According to at 0 K, r2SCAN, orthorhombic ordered Cd0.2Zn0.8Se0.8S0.2 (Imm2, #44) has a maximum clamped Pockels coefficient r^S of 3.07 pm/V, a highest ratio of constant-strain n³r to relative permittivity along the field of 5.04 pm/V and a maximum clamped electro-optic figure of merit n³r of 47.8 pm/V.
At the hybrid DFT (HSE06) level, LaCrOS2 (Pnma) shows a calculated band gap of 2.05 eV.
At the hybrid DFT (HSE06) level, cubic ordered Mg0.75Hg0.25Te (P-43m, #215) shows a calculated direct band gap of 1.99 eV and a calculated SOC-corrected band gap of 1.70 eV.
At the a model fitted to full electron-phonon transport (PBEsol, on bands fitted to HSE06's) level, orthorhombic indium monosulfide shows an optimal orientation-averaged p-type S²σ from a model fitted to full e-ph matrix elements of 8.9 μW/(cm K²).
At the perturbation theory (r2SCAN) level, LiGaSi (F-43m) shows an electronic relative permittivity εel provided to AMSET of 17.4.
According to DFT (r2SCAN), tetragonal Hf2ZnSb3 (P-4m2, #115) has a ρph(300 K) along the best-conducting direction (r2SCAN) of 31.27 μΩ cm.
At the DFT (r2SCAN) level, K2Ca4Si8O21 (P-1) shows a heat of formation of -3.11 eV/atom.
At the DFT (r2SCAN) level, orthorhombic Ca4Bi6O13 (Amm2, #38) shows a density ρ of 7.19 g/cm3, a signed distance to the hull of all other phases (positive above) of 4 meV per atom and a cohesive energy Ec of 4.55 eV/atom.
According to hybrid DFT (HSE06), tetragonal Ag2CdSiTe4 (I-42m, #121) has a calculated band gap of 1.11 eV.
At the DFT (r2SCAN) level, orthorhombic Y3Ni6Zn5(011) (Immm, #71) (spin polarisation off) shows an electron work function of 3.87 eV.
According to G₀W₀@r2SCAN, with spin-orbit coupling where it matters, averaged at 300 K, over all directions, trigonal ordered CdTe0.8Se0.2 (P3m1, #156) has a mean G₀W₀ electron effective mass of 0.163 m₀.
According to DFT (r2SCAN), orthorhombic Ca3Ir2Ge3 (Cmcm, #63) has a mean atomic volume of 20.7 A^3/atom.